{"compound": "YScTa2O8", "space_group": "#3", "system": "-1% uniaxial strain along [010]", "method": "r2SCAN", "remark": "doubtful: it includes the strain energy of another functional's geometry", "E_strain [meV per atom]": 1.081}
{"compound": "Hg2SSe", "space_group": "#156", "system": "+3% biaxial strain in the (0001) plane", "method": "PBE", "E_strain [meV per atom]": 12.07, "mean in-plane stress (negative in compression) [GPa]": 2.126}
{"compound": "In2GaP3", "space_group": "#156", "system": "+2% biaxial strain in the (0001) plane, other dimensions held", "method": "MACE-MPA-0 (machine-learned potential)", "E_strain [meV per atom]": 9.571, "mean in-plane stress (negative in compression) [GPa]": 2.957}
{"compound": "In3Ga2P3As2", "space_group": "#44", "system": "-0.75% biaxial strain in the (010) plane", "method": "SevenNet-0 (machine-learned potential)", "E_strain [meV per atom]": 0.870, "mean in-plane stress (negative in compression) [GPa]": -0.739}
{"compound": "Cu2GaAlO4", "space_group": "P-3m1", "system": "+3% biaxial strain in the (0001) plane", "method": "PBEsol+D3", "E_strain [meV per atom]": 17.93, "mean in-plane stress (negative in compression) [GPa]": 8.638}
{"compound": "RbFeMo2O8", "space_group": "#164", "system": "+3% uniaxial strain along [1-100], other dimensions held", "method": "PET-OMat-S (machine-learned potential)", "E_strain [meV per atom]": 4.946, "uniaxial tensile stress (negative in compression) [GPa]": 2.739}
{"compound": "CuAu-ordered CuInS2", "space_group": "P-4m2", "system": "+2% uniaxial strain along [100]", "method": "r2SCAN", "E_strain [meV per atom]": 2.152, "uniaxial tensile stress (negative in compression) [GPa]": 1.624}
{"compound": "Cd6Se5Te", "space_group": "#8", "system": "+1.5% biaxial strain in the (010) plane", "method": "Stillinger-Weber (force field)", "E_strain [meV per atom]": 3.983, "mean in-plane stress (negative in compression) [GPa]": 1.465}
{"compound": "BeZn2", "space_group": "#38", "system": "+1% biaxial strain in the (100) plane", "method": "MACE-MPA-0 (machine-learned potential)", "E_strain [meV per atom]": 0.917, "mean in-plane stress (negative in compression) [GPa]": 1.170}
{"compound": "BiSbSeTe2", "space_group": "#160", "system": "-0.75% biaxial strain in the (0001) plane", "method": "PBE+D3(BJ)", "E_strain [meV per atom]": 0.894, "mean in-plane stress (negative in compression) [GPa]": -0.594}
{"compound": "rhombohedral perovskite BiAlO3", "system": "-2% biaxial strain in the (0001) plane", "method": "r2SCAN", "E_strain [meV per atom]": 12.77, "mean in-plane stress (negative in compression) [GPa]": -9.252}
{"compound": "Hg5Se4Te", "space_group": "#119", "system": "+2% uniaxial strain along [001], other dimensions held", "method": "Stillinger-Weber (force field)", "E_strain [meV per atom]": 2.405, "uniaxial tensile stress (negative in compression) [GPa]": 1.307}
{"compound": "PdTa2S5Se", "system": "nanosheet, +2% uniaxial strain along a shortest lattice vector", "method": "PET-OMAD-S (machine-learned potential)", "E_strain [meV per atom]": 3.926, "2D uniaxial stress σ (positive in tension) [N/m]": 1.873}
{"compound": "Al2AsSb", "space_group": "#160", "system": "-1.5% biaxial strain in the (0001) plane", "method": "r2SCAN", "E_strain [meV per atom]": 5.395, "mean in-plane stress (negative in compression) [GPa]": -2.221}
{"compound": "Cd3ZnTe2Se2", "space_group": "#35", "system": "+0.5% biaxial strain in the (010) plane", "method": "Stillinger-Weber (force field)", "E_strain [meV per atom]": 0.429, "mean in-plane stress (negative in compression) [GPa]": 0.468}
{"compound": "CuGaAsBr", "space_group": "#24", "system": "-2.25% uniaxial strain along [100], other dimensions held", "method": "PET-OMAD-S+D3(BJ) (machine-learned potential)", "E_strain [meV per atom]": 2.518, "uniaxial tensile stress (negative in compression) [GPa]": -1.660}